Calculations on a neutral gallium antisite on the indium site (site 1 of 2) in Al₃Ga₂In₂Sb₇ (P1, triclinic) (vs. pure elements, 28 atoms/cell) with r²SCAN yield an energy of formation of 0.04 eV. With r²SCAN, we obtain for a neutral Ga-on-Al antisite in chalcopyrite GaAlAs2 (I-42d) (40-atom cell, from the pure elements) an energy of formation of 0.34 eV. Calculations on a neutral gallium antisite on the nitrogen site in GaSc₃N (Pm3̄m, cubic) (vs. pure elements, 35 atoms/cell) with r²SCAN+SOC (remark: doubtful: it includes the strain energy of another functional's geometry) yield an energy of formation of 7.95 eV. Calculations on a neutral Ge-on-Si antisite (next to 5 Si and 5 W) in W3GeSi5 (Fmm2) (27-atom cell, from the pure elements) with r²SCAN yield an energy of formation of 0.75 eV. Calculations on a neutral vacancy on the selenium sublattice (site 6 of 6) in a sheet of ordered PtS₀.₅Se₁.₅ (vs. pure elements, 36 atoms/cell) with PET-OMat-S (machine-learned potential) yield an energy of formation of 1.81 eV. With PBEsol, we obtain for a neutral vacancy on the oxygen sublattice (site 1 of 2) in W₂SrO₆ (C2/m, monoclinic) (vs. pure elements, 27 atoms/cell) an energy of formation of 5.52 eV. With r²SCAN, we obtain for a neutral Se vacancy (site 4 of 8) in NbWMo2Se8 (Cm) (24-atom cell, from the pure elements) (remark: doubtful: it includes the strain energy of another functional's geometry) an energy of formation of 3.24 eV. Calculations on a neutral zinc antisite on the silver site (site 3 of 5) in GaZn₃Ag₁₂ (P4/mmm, tetragonal) (vs. pure elements, 32 atoms/cell) with HSE06 (remark: doubtful: it includes the strain energy of another functional's geometry) yield an energy of formation of -0.07 eV. With PBEsol, we obtain for a neutral Si vacancy in HfTa3Si2 (Fmm2) (36-atom cell, from the pure elements) an energy of formation of 3.73 eV. With PET-MAD-S 1.6 (machine-learned potential), we obtain for a neutral copper antisite on the aluminum site in AlGaCu (P4/nmm, tetragonal) (vs. pure elements, 24 atoms/cell) an energy of formation of 0.94 eV. Calculations on a neutral vacancy on the strontium sublattice in Ag₂Au₃Sr (P6/mmm, hexagonal) (vs. pure elements, 36 atoms/cell) with rev-vdW-DF2 (remark: doubtful: it includes the strain energy of another functional's geometry) yield an energy of formation of 2.80 eV. Calculations on a neutral N vacancy (site 2 of 3) in LuTaN2O (Pmc21) (40-atom cell, from the pure elements) with r²SCAN+D3(BJ)+SOC (remark: doubtful: it includes the strain energy of another functional's geometry) yield an energy of formation of 3.91 eV. With optB88-vdW, we obtain for the neutral tin self-interstitial in SnGa₂ZnSr (Imm2, orthorhombic) (vs. pure elements, 25 atoms/cell) (remark: doubtful: it includes the strain energy of another functional's geometry) an energy of formation of 3.40 eV. Calculations on a neutral interstitial carbon atom in AgAuSb (F4̄3m, cubic) (vs. pure elements, 24 atoms/cell) with mBEEF (remark: doubtful: it includes the strain energy of another functional's geometry) yield an energy of formation of 5.45 eV. Calculations on a neutral vacancy on the silicon sublattice (site 6 of 7) in VTi₃GeSi₇ (P2, monoclinic) (vs. pure elements, 36 atoms/cell) with MACE-MPA-0 (machine-learned potential) yield an energy of formation of 1.85 eV. Calculations on a neutral vacancy on the fluorine sublattice in YSeF (P4/nmm, tetragonal) (vs. pure elements, 24 atoms/cell) with r²SCAN yield an energy of formation of 6.22 eV. Calculations on a neutral Ga vacancy in Nb4NiGa (P4/mcc) (24-atom cell, from the pure elements) with r²SCAN yield an energy of formation of 3.25 eV. With WC, we obtain for a neutral Zn-on-Ge antisite in Ca3ZnAl3Ge2 (P-62m) (27-atom cell, from the pure elements) (remark: doubtful: it includes the strain energy of another functional's geometry) an energy of formation of 1.04 eV. Calculations on a neutral F interstitial in Ga6AsSb5 (C2) (36-atom cell, from the pure elements) with r²SCAN yield an energy of formation of -2.03 eV. With LDA, we obtain for a neutral tellurium antisite on the sulfur site (site 2 of 4) in Mo₄S₄SeTe₃ (Cm, monoclinic) (vs. pure elements, 24 atoms/cell) (remark: doubtful: it includes the strain energy of another functional's geometry) an energy of formation of 1.10 eV. With PET-OMat-S (machine-learned potential), we obtain for a neutral vacancy on the palladium sublattice in NiPdFeMn (Cm, monoclinic) (vs. pure elements, 32 atoms/cell) an energy of formation of 1.45 eV. Calculations on a neutral Y vacancy in Y3PdZn3Ge2 (P31m) (54-atom cell, from the pure elements) with LDA (remark: doubtful: it includes the strain energy of another functional's geometry) yield an energy of formation of 4.26 eV. With rVV10, we obtain for a neutral interstitial fluorine atom in Sn₂TaSSe₅ (Cm, monoclinic) (vs. pure elements, 27 atoms/cell) an energy of formation of -2.31 eV. With PET-MAD-S 1.6 (machine-learned potential), we obtain for a neutral gallium antisite on the niobium site in GaZn₂Nb (P4/mmm, tetragonal) (vs. pure elements, 32 atoms/cell) an energy of formation of 2.49 eV. Calculations on a neutral vacancy on the copper sublattice in Cu₂Pt₃ (P4/m, tetragonal) (30-atom supercell, Pt-rich conditions) with PET-MAD-S 1.6 (machine-learned potential) yield an energy of formation of 0.99 eV. Calculations on a neutral O vacancy in YbBi2O4I (P4/mmm) (32-atom cell, from the pure elements) with MACE-MPA-0 (machine-learned potential) yield an energy of formation of -0.14 eV. With r²SCAN, we obtain for a neutral vacancy on the cobalt sublattice (7-fold site) in Co₅Nb₄Sb₅ (I4̄, tetragonal) (vs. pure elements, 28 atoms/cell) an energy of formation of 2.03 eV. Calculations on a neutral Sr vacancy in SrGeN2 (I-42d) (32-atom cell, from the pure elements) with SevenNet-0 (machine-learned potential) yield an energy of formation of 2.05 eV. Calculations on a neutral vacancy on the tin sublattice (site 1 of 4) in Sn₄Ge₄SeTe₇ (P1, triclinic) (vs. pure elements, 32 atoms/cell) with r²SCAN yield an energy of formation of 0.55 eV. With PBEsol, we obtain for a neutral vacancy on the barium sublattice in AuLaBaTe₃ (P2₁/m, monoclinic) (vs. pure elements, 24 atoms/cell) (remark: doubtful) an energy of formation of 4.80 eV. With PBEsol, we obtain for a neutral Co interstitial in CoAl2 (P4/mmm) (24-atom cell, Al-rich) an energy of formation of 0.42 eV. With OFR2, we obtain for a neutral aluminum antisite on the copper site in Al₄CuAg (P3m1, trigonal) (vs. pure elements, 24 atoms/cell) (remark: doubtful) an energy of formation of -0.30 eV.